Simulation summary

SiO$_2$(101) (α-cristobalite, 4.9 single SiOH/nm²), reaction O-H* + Hf(MeCp)2Me(OMe) → O-Hf(MeCp)2Me* + MeOH (Hf(MeCp)2Me(OMe) = methoxo(methyl)bis(methylcyclopentadienyl)hafnium), 1.63 nm² periodic slab, gas held at 10 Pa by transition-state theory on HSE06-D3(BJ)//r2SCAN+rVV10 (remark: not checked against measurements) -> Arrhenius-form activation energy for release of the gaseous product from the surface at 250 °C 0.58 eV, log10 k$_{des}$ (k$_{des}$ in s⁻¹) for the gaseous product at 250 °C 10.6
amorphous HfO$_2$ with 6.7×10¹⁴ OH/cm², reaction O-H* + SiH3Cl → O-SiH3* + HCl, 1.19 nm² periodic slab, gas held at 10 Pa by transition-state theory on r2SCAN+rVV10 (remark: not checked against measurements; one patch of a glass that a learned potential made; other bonds change too) -> Arrhenius-form activation energy for release of the gaseous product from the surface at 250 °C 0.34 eV, log₁₀ of the Arrhenius prefactor for desorption of the gaseous reaction product, in s⁻¹, at 250 °C 15.2, log10 k$_{des}$ (k$_{des}$ in s⁻¹) for the gaseous product at 250 °C 12.0